Calculated properties

Task: estimate the HSE result for monoclinic Rb3Tl2InO6 in C2/m.
Answer: calculated band gap 2.36 eV

Task: estimate the r²SCAN result for monoclinic Tl2SrPb2Se4 in C2/m (same cell size and shape as Cs2SrPb2Se4).
Answer: lowest optical phonon at the zone centre (negative if imaginary) 17.00 cm⁻¹

Task: estimate the GGA-PBEsol result for orthorhombic SnPb3STeSe2 in Pmm2.
Answer: bulk modulus 47 GPa

Q: What does r²SCAN give for tetragonal TiCu2Sb in P4/mmm?
A: The resistivity from phonons at 300 K (in the basal plane) is 15.31 μΩ cm, the resistivity from phonons at 300 K (along c) is 26.04 μΩ cm, the electron-phonon coupling constant λ is 0.251 and the electrons' mean free path at 300 K is 8.354 nm.

Q: What does vdW-DF3-opt2 give for tetragonal CaHfGa in P4/nmm?
A: The volume is 24.4 Å³ per atom.

Task: estimate the r²SCAN result for Mg2KGaS4 in I-42m.
Answer: lowest optical phonon at the zone centre (negative if imaginary) 99.63 cm⁻¹, mean electronic relative permittivity 4.149, long-wavelength refractive index (mean over directions) 2.037 and birefringence (extraordinary less ordinary index) -0.037

Q: What does GGA-PBEsol give for rhombohedral NbCr2C2 in R-3m?
A: The volume is 10.3 Å³ per atom.

Q: What does MACE-MPA-0 (machine-learned potential) give for tetragonal Rb2AsBr5 in I4mm?
A: The volume is 39.3 Å³ per atom.

Q: What does r²SCAN give for cubic ScRuNiAl in F-43m (remark: without LO-TO splitting)?
A: The highest zone-center phonon frequency is 311 cm⁻¹.

Task: estimate the GGA-PBEsol result for tetragonal LaAgZnGa2 in I-4m2.
Answer: bulk modulus 86 GPa

Q: What does SCAN give for tetragonal PtCu2In in P4/mmm?
A: The volume is 14.3 Å³ per atom.

Q: What does r²SCAN give for YMn2Al2C in P4/mmm (remark: doubtful)?
A: The volume is 14.3 Å³ per atom.

Task: estimate the r²SCAN result for SrAgCuGe2 in I-4m2.
Answer: lattice constant a 4.368 Å, lattice constant c 10.49 Å, density 6.707 g/cm³ and mean distance to the nearest neighbour 2.703 Å

Q: What does optB88-vdW give for half-Heusler ScRhTe?
A: The volume is 21.3 Å³ per atom.

Task: estimate the r²SCAN result for trigonal RbKSeS in P3m1.
Answer: formation energy -1.10 eV per atom

Task: estimate the optB88-vdW result for triclinic CuAuCdGeS3Te in P1 (remark: doubtful: the gap is so narrow that the bands may be crossed or inverted).
Answer: calculated smallest direct gap 0.061 eV

Q: What does GGA-PBEsol give for tetragonal La3Ga in I4/mmm?
A: The bulk modulus is 44 GPa.

Task: estimate the r²SCAN result for hexagonal CoAl in P6/mmm.
Answer: density of states within about 0.2 eV of the Fermi level 0.729 states/eV per atom, spin polarisation near the Fermi level -48.97 % and largest spin moment on one atom 1.442 μB

Task: estimate the r²SCAN+rVV10 result for Ti3Cu4 in I4/mmm.
Answer: calculated band gap 0.00 eV

Q: What does rev-vdW-DF2 give for rhombohedral AuAlS2 in R-3m?
A: The bulk modulus is 83 GPa.

Task: estimate the r²SCAN result for La2CoCuC in P4/mmm.
Answer: formation energy -0.20 eV per atom

Task: estimate the AM05 result for tetragonal ZrWCoSi2 in I-4m2.
Answer: volume 14.9 Å³ per atom

Q: What does vdW-DF3-opt2 give for tetragonal Nb4Au in I4/m?
A: The calculated band gap is 0.00 eV.

Task: estimate the HSE result for tetragonal CuIn3Sb2Te2 in P-4m2 (uniaxial strain ε = -1% along [100]).
Answer: calculated band gap 0.52 eV